Computed values

When orthorhombic K2BeTe2 (space group Ibam, orthorhombic) is calculated with r2SCAN+rVV10, the pressure derivative of the band gap is 21.0 meV/GPa, the calculated band-gap deformation potential dE_g/d ln V is -0.47 eV, the calculated volume deformation potential of the minimum direct band gap is -0.43 eV and the bulk modulus under hydrostatic loading is 22.3 GPa.
When orthorhombic K2OsNCl5 (space group Pnma, orthorhombic) is calculated with r2SCAN, the pressure derivative of the band gap is -72.3 meV/GPa, the calculated band-gap deformation potential dE_g/d ln V is 1.07 eV, the calculated volume deformation potential of the minimum direct band gap is 1.07 eV and the bulk modulus under hydrostatic loading is 14.8 GPa.